Calculated properties

Crystal  Symmetry  Functional  ΔH$_{f}$ [eV per atom]
B$_{2}$Hf$_{2}$W  P4/mbm, #127  revTPSS  -0.65
GeZr  Fm$\bar{3}$m, #225  DFT (r2SCAN)  -0.86
AsHg$_{2}$I$_{2}$  P$\bar{1}$, #2  DFT-LDA  -0.38
VMo2N3  R32  PET-MAD-S 1.6 (machine-learned potential)  -0.78